Relaxed structures from a DFT study of HfHF adsorbed on Hf/N-terminated HfN(100)

They can include metastable forms and reference structures, such as a clean host or a free molecule. Learned potentials proposed many of the starting structures, and made any amorphous part.

A slab (FHHf41N40), relaxed in rev-vdW-DF2 with the first 40 atoms held:
83
Lattice="10.1277 0 0 0 10.1277 0 0 0 25" pbc="T T F"
N 0.01 0 6
Hf 5.074 0 6
N 3.048 1.013 6
Hf 8.112 1.013 6
Hf 1.023 2.026 6
N 6.087 2.026 6
Hf 4.061 3.038 6
N 9.125 3.038 6
N 2.035 4.051 6
Hf 7.099 4.051 6
Hf 0.01 5.064 6
N 5.074 5.064 6
Hf 3.048 6.077 6
N 8.112 6.077 6
N 1.023 7.089 6
Hf 6.087 7.089 6
N 4.061 8.102 6
Hf 9.125 8.102 6
Hf 2.035 9.115 6
N 7.099 9.115 6
Hf 0.01 0 8.265
N 5.074 0 8.265
Hf 3.048 1.013 8.265
N 8.112 1.013 8.265
N 1.023 2.026 8.265
Hf 6.087 2.026 8.265
N 4.061 3.038 8.265
Hf 9.125 3.038 8.265
Hf 2.035 4.051 8.265
N 7.099 4.051 8.265
N 0.01 5.064 8.265
Hf 5.074 5.064 8.265
N 3.048 6.077 8.265
Hf 8.112 6.077 8.265
Hf 1.023 7.089 8.265
N 6.087 7.089 8.265
Hf 4.061 8.102 8.265
N 9.125 8.102 8.265
N 2.035 9.115 8.265
Hf 7.099 9.115 8.265
Hf 5.1 0.01 10.526
Hf 1.001 2.02 10.523
N 6.088 2.023 10.544
Hf 4.08 3.029 10.53
Hf 7.103 4.024 10.527
Hf 0.003 5.053 10.522
Hf 3.049 6.074 10.521
Hf 6.094 7.1 10.522
Hf 9.12 8.124 10.523
Hf 2.023 9.12 10.524
N 0.013 0.001 10.559
N 3.049 1.012 10.555
Hf 8.11 1.014 10.625
N 9.121 3.037 10.561
N 2.039 4.044 10.557
N 5.078 5.066 10.557
N 8.112 6.076 10.561
N 1.018 7.088 10.553
N 4.06 8.107 10.557
N 7.102 9.116 10.562
Hf 3.051 1.012 12.697
Hf 2.051 4.057 12.703
Hf 5.073 5.074 12.704
Hf 8.113 6.076 12.705
Hf 1.026 7.076 12.699
Hf 4.045 8.096 12.703
N 8.115 1.011 12.812
N 1.05 2.035 12.8
Hf 6.041 2.05 12.822
N 4.043 3.047 12.844
Hf 9.159 3.096 12.799
N 7.091 4.086 12.802
N 3.049 6.075 12.846
N 9.134 8.078 12.803
N 2.052 9.106 12.839
Hf 7.068 9.056 12.799
Hf 0.066 10.098 12.8
N 5.041 10.11 12.799
N 0.019 5.076 12.859
N 6.079 7.076 12.858
H 6.331 1.904 14.829
Hf 8.131 1.007 14.852
F 9.968 0.091 15.04

A slab (FHHf41N40), relaxed in rev-vdW-DF2 with the first 40 atoms held:
83
Lattice="10.1277 0 0 0 10.1277 0 0 0 25" pbc="T T F"
N 0.01 0 6
Hf 5.074 0 6
N 3.048 1.013 6
Hf 8.112 1.013 6
Hf 1.023 2.026 6
N 6.087 2.026 6
Hf 4.061 3.038 6
N 9.125 3.038 6
N 2.035 4.051 6
Hf 7.099 4.051 6
Hf 0.01 5.064 6
N 5.074 5.064 6
Hf 3.048 6.077 6
N 8.112 6.077 6
N 1.023 7.089 6
Hf 6.087 7.089 6
N 4.061 8.102 6
Hf 9.125 8.102 6
Hf 2.035 9.115 6
N 7.099 9.115 6
Hf 0.01 0 8.265
N 5.074 0 8.265
Hf 3.048 1.013 8.265
N 8.112 1.013 8.265
N 1.023 2.026 8.265
Hf 6.087 2.026 8.265
N 4.061 3.038 8.265
Hf 9.125 3.038 8.265
Hf 2.035 4.051 8.265
N 7.099 4.051 8.265
N 0.01 5.064 8.265
Hf 5.074 5.064 8.265
N 3.048 6.077 8.265
Hf 8.112 6.077 8.265
Hf 1.023 7.089 8.265
N 6.087 7.089 8.265
Hf 4.061 8.102 8.265
N 9.125 8.102 8.265
N 2.035 9.115 8.265
Hf 7.099 9.115 8.265
Hf 8.118 1.015 10.528
Hf 1.03 2.036 10.526
Hf 4.056 3.052 10.517
Hf 7.092 4.053 10.52
Hf 0.036 5.068 10.526
Hf 6.071 7.087 10.516
Hf 9.139 8.1 10.521
Hf 2.043 9.089 10.526
Hf 5.072 10.112 10.522
N 0.019 0.001 10.554
N 3.052 1.007 10.562
N 6.082 2.023 10.557
N 9.128 3.046 10.556
N 2.039 4.053 10.576
N 5.068 5.068 10.584
Hf 3.048 6.077 10.611
N 8.115 6.076 10.56
N 1.023 7.086 10.551
N 4.057 8.099 10.574
N 7.105 9.11 10.553
Hf 0.008 0.01 12.703
Hf 3.055 1.001 12.708
Hf 6.098 2.016 12.705
Hf 9.12 3.032 12.707
Hf 8.112 6.074 12.703
Hf 7.118 9.124 12.701
N 4.078 2.993 12.788
Hf 2.043 3.998 12.816
Hf 5.101 5.048 12.791
N 10.109 5.047 12.795
N 3.027 6.086 12.787
Hf 0.99 7.11 12.805
N 6.133 7.104 12.788
Hf 4.113 8.122 12.815
N 9.12 8.104 12.839
N 2.032 9.146 12.797
N 5.086 0.003 12.857
N 8.118 1.012 12.853
N 1.028 2.014 12.859
N 7.108 4.049 12.856
H 1.301 6.954 14.791
Hf 3.059 6.075 14.977
F 3.85 5.689 16.699

A slab (FHHf41N40), relaxed in rev-vdW-DF2 with the first 40 atoms held:
83
Lattice="10.1277 0 0 0 10.1277 0 0 0 25" pbc="T T F"
N 0.01 0 6
Hf 5.074 0 6
N 3.048 1.013 6
Hf 8.112 1.013 6
Hf 1.023 2.026 6
N 6.087 2.026 6
Hf 4.061 3.038 6
N 9.125 3.038 6
N 2.035 4.051 6
Hf 7.099 4.051 6
Hf 0.01 5.064 6
N 5.074 5.064 6
Hf 3.048 6.077 6
N 8.112 6.077 6
N 1.023 7.089 6
Hf 6.087 7.089 6
N 4.061 8.102 6
Hf 9.125 8.102 6
Hf 2.035 9.115 6
N 7.099 9.115 6
Hf 0.01 0 8.265
N 5.074 0 8.265
Hf 3.048 1.013 8.265
N 8.112 1.013 8.265
N 1.023 2.026 8.265
Hf 6.087 2.026 8.265
N 4.061 3.038 8.265
Hf 9.125 3.038 8.265
Hf 2.035 4.051 8.265
N 7.099 4.051 8.265
N 0.01 5.064 8.265
Hf 5.074 5.064 8.265
N 3.048 6.077 8.265
Hf 8.112 6.077 8.265
Hf 1.023 7.089 8.265
N 6.087 7.089 8.265
Hf 4.061 8.102 8.265
N 9.125 8.102 8.265
N 2.035 9.115 8.265
Hf 7.099 9.115 8.265
Hf 5.066 0.026 10.526
Hf 8.098 1.015 10.521
Hf 1.039 2.028 10.516
Hf 7.073 4.047 10.525
Hf 0.017 5.062 10.52
Hf 3.053 6.063 10.517
Hf 6.08 7.08 10.526
Hf 9.119 8.1 10.528
Hf 2.037 9.131 10.521
N 0.004 0.005 10.553
N 3.053 1.015 10.575
N 6.087 2.029 10.55
Hf 4.061 3.038 10.611
N 9.122 3.039 10.56
N 2.041 4.047 10.585
N 5.07 5.062 10.576
N 8.109 6.069 10.555
N 1.027 7.092 10.556
N 4.058 8.108 10.562
N 7.09 9.114 10.554
Hf 9.125 3.04 12.703
Hf 8.117 6.083 12.707
Hf 1.011 7.099 12.705
Hf 4.055 8.114 12.708
Hf 7.102 9.105 12.702
Hf 10.119 10.118 12.7
Hf 2.996 0.993 12.816
N 8.117 1.011 12.839
N 0.976 2.011 12.787
Hf 6.119 2.006 12.805
N 4.083 3.029 12.786
Hf 2.01 4.067 12.793
N 7.128 4.069 12.795
Hf 5.066 5.116 12.816
N 3.032 6.122 12.787
N 5.078 10.097 12.796
N 0.002 5.066 12.856
N 6.081 7.101 12.858
N 9.119 8.103 12.854
N 2.024 9.112 12.857
H 5.809 2.161 14.791
Hf 4.053 3.041 14.977
F 3.286 3.428 16.71
